Calculated properties

r2SCAN run on Ta8Co (I4/mmm) finished: N_5d(EF) of Ta in states/(eV·Ta atom) = 0.75, N_3d(EF) of Co in states/(eV·Co atom) = 0.36
r2SCAN run on SrPtAl2 (Cmcm) finished: N_4d(EF) of Sr in states/(eV·Sr atom) = 0.51, N_5d(EF) of Pt in states/(eV·Pt atom) = 0.17, N_3p(EF) of Al in states/(eV·Al atom) = 0.44
r2SCAN run on LaMg3Ag2 (C2/m) finished: N_5d(EF) of La in states/(eV·La atom) = 1.87, N_4f(EF) of La in states/(eV·La atom) = 0.12, N_4d(EF) of Ag in states/(eV·Ag atom) = 0.052
r2SCAN run on La2Pd4Al3Si (P-4m2) finished: N_5d(EF) of La in states/(eV·La atom) = 0.96, N_4f(EF) of La in states/(eV·La atom) = 0.090, N_4d(EF) of Pd in states/(eV·Pd atom) = 0.22, N_3p(EF) of Al in states/(eV·Al atom) = 0.76, N_3p(EF) of Si in states/(eV·Si atom) = 0.36
r2SCAN run on Gd2Mn3Cu9P7 (P-6) finished: N_5d(EF) of Gd in states/(eV·Gd atom) = 0.14, N_4f(EF) of Gd in states/(eV·Gd atom) = 0.024, N_3d(EF) of Mn in states/(eV·Mn atom) = 0.10, N_3d(EF) of Cu in states/(eV·Cu atom) = 0.034, N_3p(EF) of P in states/(eV·P atom) = 0.092
r2SCAN run on Ti3Nb4Mo2 (C2/m) finished: N_3d(EF) of Ti in states/(eV·Ti atom) = 1.04, N_4d(EF) of Nb in states/(eV·Nb atom) = 0.99, N_4d(EF) of Mo in states/(eV·Mo atom) = 0.61
r2SCAN run on Sr2Mg6RhIr (Fm-3m) finished: N_4d(EF) of Sr in states/(eV·Sr atom) = 0.87, N_4d(EF) of Rh in states/(eV·Rh atom) = 0.14, N_5d(EF) of Ir in states/(eV·Ir atom) = 0.11
r2SCAN run on Pt3Cu2Ga (Cmmm) finished: N_5d(EF) of Pt in states/(eV·Pt atom) = 0.28, N_3d(EF) of Cu in states/(eV·Cu atom) = 0.18, N_4s(EF) of Ga in states/(eV·Ga atom) = 0.047, N_4p(EF) of Ga in states/(eV·Ga atom) = 0.21
r2SCAN run on V5Mo7 (C2/m) finished: N_3d(EF) of V in states/(eV·V atom) = 0.62, N_4d(EF) of Mo in states/(eV·Mo atom) = 0.35
r2SCAN run on YScAuZn (F-43m) finished: N_4d(EF) of Y in states/(eV·Y atom) = 0.78, N_3d(EF) of Sc in states/(eV·Sc atom) = 0.89, N_5d(EF) of Au in states/(eV·Au atom) = 0.10, N_3d(EF) of Zn in states/(eV·Zn atom) = 0.010
r2SCAN run on InGa2Sn3 (Pn-3m) finished: N_5s(EF) of In in states/(eV·In atom) = 0.12, N_5p(EF) of In in states/(eV·In atom) = 0.28, N_4s(EF) of Ga in states/(eV·Ga atom) = 0.15, N_4p(EF) of Ga in states/(eV·Ga atom) = 0.22, N_5s(EF) of Sn in states/(eV·Sn atom) = 0.10, N_5p(EF) of Sn in states/(eV·Sn atom) = 0.47
r2SCAN run on La5MnPb3 (Pbcm) finished: N_5d(EF) of La in states/(eV·La atom) = 0.67, N_4f(EF) of La in states/(eV·La atom) = 0.074, N_3d(EF) of Mn in states/(eV·Mn atom) = 0.50, N_6s(EF) of Pb in states/(eV·Pb atom) = 0.009, N_6p(EF) of Pb in states/(eV·Pb atom) = 0.15
r2SCAN run on Ta3InC (Cmcm) finished: N_5d(EF) of Ta in states/(eV·Ta atom) = 0.55, N_5s(EF) of In in states/(eV·In atom) = 0.012, N_5p(EF) of In in states/(eV·In atom) = 0.10, N_2p(EF) of C in states/(eV·C atom) = 0.047
r2SCAN run on Mg8Rh2Cu (C2/m) finished: N_4d(EF) of Rh in states/(eV·Rh atom) = 0.31, N_3d(EF) of Cu in states/(eV·Cu atom) = 0.060
r2SCAN+rVV10 run on Tl2InUTe4 (P2/m) finished: N_6s(EF) of Tl in states/(eV·Tl atom) = 0.017, N_6p(EF) of Tl in states/(eV·Tl atom) = 0.10, N_5s(EF) of In in states/(eV·In atom) = 0.41, N_5p(EF) of In in states/(eV·In atom) = 0.018, N_6d(EF) of U in states/(eV·U atom) = 0.37, N_5f(EF) of U in states/(eV·U atom) = 0.66
r2SCAN run on BaPtP (P213) finished: N_5d(EF) of Ba in states/(eV·Ba atom) = 0.27, N_5d(EF) of Pt in states/(eV·Pt atom) = 0.26, N_3p(EF) of P in states/(eV·P atom) = 0.31
r2SCAN run on Y2Rh4Zn2B (I4/mmm) finished: N_4d(EF) of Y in states/(eV·Y atom) = 0.24, N_4d(EF) of Rh in states/(eV·Rh atom) = 0.39, N_3d(EF) of Zn in states/(eV·Zn atom) = 0.021, N_2p(EF) of B in states/(eV·B atom) = 0.67
r2SCAN run on Hf8In (I4/mmm) finished: N_5d(EF) of Hf in states/(eV·Hf atom) = 0.77, N_5s(EF) of In in states/(eV·In atom) = 0.071, N_5p(EF) of In in states/(eV·In atom) = 0.27
r2SCAN run on TlMo6S8 (R-3) finished: N_6s(EF) of Tl in states/(eV·Tl atom) = 0.076, N_6p(EF) of Tl in states/(eV·Tl atom) = 0.16, N_4d(EF) of Mo in states/(eV·Mo atom) = 1.13, N_3p(EF) of S in states/(eV·S atom) = 0.34
r2SCAN run on Mg2NiIr (P4/mmm) finished: N_3d(EF) of Ni in states/(eV·Ni atom) = 0.55, N_5d(EF) of Ir in states/(eV·Ir atom) = 0.36
r2SCAN run on CoPd3As2 (Ibam) finished: N_3d(EF) of Co in states/(eV·Co atom) = 0.72, N_4d(EF) of Pd in states/(eV·Pd atom) = 0.22, N_4s(EF) of As in states/(eV·As atom) = 0.049, N_4p(EF) of As in states/(eV·As atom) = 0.32
r2SCAN run on SmIr4B4 (P4_2/n) finished: N_5d(EF) of Sm in states/(eV·Sm atom) = 0.28, N_5d(EF) of Ir in states/(eV·Ir atom) = 0.35, N_2p(EF) of B in states/(eV·B atom) = 0.093
r2SCAN run on Ba2Pt4Sn3Bi (P-4m2) finished: N_5d(EF) of Ba in states/(eV·Ba atom) = 0.53, N_5d(EF) of Pt in states/(eV·Pt atom) = 0.31, N_5s(EF) of Sn in states/(eV·Sn atom) = 0.064, N_5p(EF) of Sn in states/(eV·Sn atom) = 0.65, N_6s(EF) of Bi in states/(eV·Bi atom) = 0.039, N_6p(EF) of Bi in states/(eV·Bi atom) = 0.35
r2SCAN run on Sc3IrGa2AlGe2 (Amm2) finished: N_4p(EF) of Ge in states/(eV·Ge atom) = 0.062
r2SCAN+rVV10 run on FrPdPo (C2/m) finished: N_4d(EF) of Pd in states/(eV·Pd atom) = 0.40, N_6p(EF) of Po in states/(eV·Po atom) = 0.54
r2SCAN run on La3Rh7P2 (Cmmm) finished: N_5d(EF) of La in states/(eV·La atom) = 0.29, N_4f(EF) of La in states/(eV·La atom) = 0.047, N_4d(EF) of Rh in states/(eV·Rh atom) = 0.41, N_3p(EF) of P in states/(eV·P atom) = 0.23
r2SCAN run on Sc4SiN2S (P-6m2) finished: N_3d(EF) of Sc in states/(eV·Sc atom) = 0.48, N_3p(EF) of Si in states/(eV·Si atom) = 0.15, N_2p(EF) of N in states/(eV·N atom) = 0.022, N_3p(EF) of S in states/(eV·S atom) = 0.029
r2SCAN run on SrNi2Rh (R-3m) finished: N_4d(EF) of Sr in states/(eV·Sr atom) = 0.12, N_3d(EF) of Ni in states/(eV·Ni atom) = 1.90, N_4d(EF) of Rh in states/(eV·Rh atom) = 2.15
r2SCAN run on Ba2Ag3Ga5 (Ibam) finished: N_5d(EF) of Ba in states/(eV·Ba atom) = 0.53, N_4d(EF) of Ag in states/(eV·Ag atom) = 0.067, N_4s(EF) of Ga in states/(eV·Ga atom) = 0.043, N_4p(EF) of Ga in states/(eV·Ga atom) = 0.49
r2SCAN run on V5Mn6Ge (Cmmm) finished: N_3d(EF) of V in states/(eV·V atom) = 0.30, N_3d(EF) of Mn in states/(eV·Mn atom) = 0.29, N_4s(EF) of Ge in states/(eV·Ge atom) = 0.036, N_4p(EF) of Ge in states/(eV·Ge atom) = 0.24
r2SCAN run on LaMg2Ge (P4/mmm) finished: N_5d(EF) of La in states/(eV·La atom) = 0.81, N_4f(EF) of La in states/(eV·La atom) = 0.090, N_4s(EF) of Ge in states/(eV·Ge atom) = 0.021, N_4p(EF) of Ge in states/(eV·Ge atom) = 0.23
r2SCAN run on Sr2Ag5Zn12 (R-3m) finished: N_4d(EF) of Sr in states/(eV·Sr atom) = 1.04, N_4d(EF) of Ag in states/(eV·Ag atom) = 0.044, N_3d(EF) of Zn in states/(eV·Zn atom) = 0.007